Computed values

Within LAK on r²SCAN geometries, an In atom (neighbours O at 2.13, 2.15, 2.15, 2.21 and 2.37 Å; nearest metal Ga at 3.00 Å; 5.47 Å from the defect) at an O vacancy holding one H (charge 0; as H on metal; the missing O was bonded to 2 Ga and 1 Zn; nearest metals Ga at 1.7 Å, Ga at 1.8 Å, Zn at 3.1 Å, Zn at 3.4 Å and In at 3.8 Å) in underdense amorphous InGaZnO$_4$ of density 5.24 g/cm³ (remark: not checked against measurements; a learned potential made the glass; the isotropic part lacks core polarization; this form is never the stable one in HSE06) is found to have a ¹¹⁵In isotropic hyperfine coupling constant of 24.6 MHz, a principal ¹¹⁵In hyperfine coupling constant of least magnitude of 24.3 MHz, an intermediate-magnitude principal value of the ¹¹⁵In hyperfine tensor of 24.5 MHz and a ¹¹⁵In HFCC (largest-magnitude principal component) of 25.0 MHz.